DFT results

Task: estimate the LDA result for CaBe2As2 in P-3m1, no. 164.
Answer: volume 16.8 Å^3/atom

Task: estimate the rVV10 result for CaMgVI6 in P312.
Answer: volume 35.7 Å^3/atom